Computed values

compound	symmetry	system	theory	remark	result
ZrO2	P42/nmc	tetragonal structure, in tension along [100], other stresses relaxed	RPBE	past the first instability in r2SCAN	true tensile stress at 2.5% strain 3.91 GPa; true tensile stress at 5% strain 6.98 GPa; true tensile stress at 6.2% strain 7.95 GPa; true tensile stress at 7.5% strain 8.65 GPa; true tensile stress at 8.1% strain 8.80 GPa; true tensile stress at 8.8% strain 8.69 GPa
GaSb	No. 216	in tension along [100], other stresses relaxed	DFT-r2SCAN	-	true tensile stress at 1% strain 0.65 GPa; true tensile stress at 2.5% strain 1.64 GPa; true tensile stress at 5% strain 3.35 GPa; true tensile stress at 7.5% strain 5.07 GPa; true tensile stress at 10% strain 6.76 GPa; true tensile stress at 12.5% strain 8.31 GPa